According to DFT (PBEsol), PdTiSi₂ (No. 31) (-1% strain applied along the [001] axis) has a density of electronic states g(E) within roughly 0.2 eV on either side of the Fermi level of 0.426 states/eV per atom, an energy relative to the unstrained structure of 1.041 meV atom⁻¹ and an axial stress under uniaxial loading (tensile positive) of -2.226 GPa. At the PET-OMAD-S (machine-learned potential) level, TaWC2 (Pmm2) (+2% biaxial strain in the (001) plane) shows an energy relative to the unstrained structure of 16.93 meV atom⁻¹ and a direction-averaged in-plane stress σip (positive for tension) of 12.16 GPa. At the DFT (PBEsol) level, B1 lithium chloride shows a volumetric mass density of 2.169 g/cm3, an avg. NN distance rNN of 2.532 Å, a unit-cell parameter a of 5.064 Å and a ⟨dNN⟩ (Cl site, 6-fold coordination) of 2.532 Å. Measurements on LiCl (Fm-3m) find a density of 2.07 g/cm³ (theoretical density) and a = 5.1 Å. At the MEAM (force field) level, Fe₃Mn (No. 12) (+0.75% strain applied along the [100] axis) shows an average volume per atom of 12 A^3/atom. According to RPBE+D3, GaBP2 (P-4m2) (on the lattice of AlBP2) (remark: without LO-TO splitting) has a top zone-centre optical mode of 669 1/cm. According to DFT (LDA), ruthenium diselenide (RuSe₂) (No. 164) (remark: doubtful: it includes the strain energy of another functional's geometry) has an energy relative to the pyrite phase of 330.7 meV atom⁻¹. According to PET-OMat-S (machine-learned potential), ordered Ga₀.₂₅Al₀.₇₅N (No. 215) has an estimated Vickers hardness (empirical correlation) of 18.04 GPa, a polycrystalline longitudinal sound velocity of 9.376 km s⁻¹, a transverse elastic wave velocity in the polycrystal of 5.516 km s⁻¹ and a Debye temperature ΘD from the average sound velocity of 820.2 K. According to DFT (LDA), hcp Rh (P63/mmc) (at 4.5 GPa) has a density of electronic states g(E) within roughly 0.2 eV on either side of the Fermi level of 1.639 states/eV per atom and a mean carrier speed at the Fermi energy of 3.857 10⁵ m/s. According to rev-vdW-DF2, ordered W₀.₇₅Mo₀.₂₅Se₂ (No. 25) ((010) in-plane biaxial strain of +1.5%) has a theoretical direct band gap of 1.174 eV. At the PET-OMAD-S (machine-learned potential) level, TiMg₄N₄ (No. 215) shows a compression modulus of 129 GPa. At the DFT (PBEsol) level, Pt₄YLaSi₄ (No. 99) shows a density of states at the Fermi level of 0.522 states/eV per atom. At the GW (G0W0@PBEsol) level, ScInCu₂O₄ (No. 164) shows a theoretical direct band gap of 1.996 eV. At the DFT (PBEsol) level, ζ-dimanganese nitride (+2.4% [001] uniaxial strain, lateral dimensions fixed) shows a theoretical energy band gap of 0.0 eV. At the optB88-vdW level, Al₄TeSeS₂ (No. 156) shows an E_form of -0.9 eV per atom. At the DFT (PBEsol) level, Sn₂Ni₃Mn₃ (No. 38) ((001) in-plane biaxial strain of +1.2%) shows a density of electronic states g(E) within roughly 0.2 eV on either side of the Fermi level of 0.896 states/eV per atom, a DOS spin polarization near EF of -11.13 %, a largest local spin magnetic moment μ_spin of 2.295 Bohr magnetons, an energy relative to the unstrained structure of 2.601 meV atom⁻¹ and a direction-averaged in-plane stress σip (positive for tension) of 2.597 GPa. According to PBE+D3(BJ), TiHf₂Se₆ (No. 164) has a unit-cell parameter a of 3.645 Å, a lattice constant c of 17.95 Å, a volumetric mass density of 7.065 g/cm3, an avg. NN distance rNN of 2.628 Å, a min. Se–1NN distance of 2.577 Å and a maximum first-shell Se–neighbour separation r_max of 2.653 Å.